Computed values

InAlMgO4 (#160), shear strain of +3% between the [11-20] and [0001] directions by MACE-MPA-0 (machine-learned potential) -> strain-induced change in total energy 2.357 meV/atom, σ_shear 2.178 GPa
Bi4Sb2Te9 (#12), +1.5% isotropic strain within the (001) plane by PBE+D3(BJ) -> strain-induced change in total energy 2.913 meV/atom, direction-averaged in-plane stress σip (positive for tension) 0.933 GPa
ordered Sn0.2Si0.8C (#119), +1.5% isotropic strain within the (100) plane by PET-MAD-S 1.6 (machine-learned potential) -> strain-induced change in total energy 7.520 meV/atom, direction-averaged in-plane stress σip (positive for tension) 6.933 GPa
orthorhombic calcium fluoride, -3% uniaxial deformation along [010] by PET-OMat-S (machine-learned potential) -> strain-induced change in total energy 3.305 meV/atom, σ (uniaxial, tension positive) -2.748 GPa
Ni3Au3Sn2 (#166), +3% isotropic strain within the (10-10) plane by MACE-MPA-0 (machine-learned potential) -> strain-induced change in total energy 8.254 meV/atom, direction-averaged in-plane stress σip (positive for tension) 2.721 GPa
Y2Sc3In2N7 (#160), +1% isotropic strain within the (0001) plane by PET-OMat-S+D3(BJ) (machine-learned potential) -> strain-induced change in total energy 3.137 meV/atom, direction-averaged in-plane stress σip (positive for tension) 3.962 GPa
In6TeS2Se3, sheet, +2.4% biaxial strain in its plane by PET-MAD-S 1.6 (machine-learned potential) -> strain-induced change in total energy 8.218 meV/atom, mean in-plane stress (σxx + σyy)/2 (negative in compression) 1.482 N/m
CuPt-ordered In0.5Ga0.5As (#160), +3.6% equibiaxial strain in (0001), other strain components zero by PBE -> strain-induced change in total energy 25.17 meV/atom, direction-averaged in-plane stress σip (positive for tension) 3.829 GPa